First-principles data

## polar o-phase (Pca21) Hf0.5Zr0.5O2 (001) film with 12 layers of metal ions and vacuum on both sides, adsorbed OH⁻/H⁺ pairs at 1 per 26 Å² (anion on the positive face, cation on the negative), alternately stacked Hf and Zr planes, polar direction parallel to c
PBEsol on r2SCAN+rVV10 geometries results
remark: not checked against measurements; sensitive to the arrangement of H
ΔE_vac (P+ surface minus P− surface): 0.55 eV

## a free-standing (001) film of 6 cation layers cut from polar orthorhombic (Pca21) ZrO2, polar axis c, 1×2 cell, with 3 × (OH⁻ added on the positive face and H⁺ added on the negative face) per 53 Å² cell
r2SCAN+rVV10 results
remark: not checked against measurements; sensitive to the arrangement of H
ΔE_vac (P+ surface minus P− surface): 0.51 eV

## polar o-phase (Pca21) HfO2 (001) film with 8 layers of metal ions and vacuum on both sides, polar axis [001], coverage of 2 H2O per 26 Å² on each face, with 1 H⁺ per 26 Å² shifted from the positive face to the negative face
r2SCAN+rVV10 results
remark: not checked against measurements; sensitive to the arrangement of H
ΔE_vac (P+ surface minus P− surface): 0.90 eV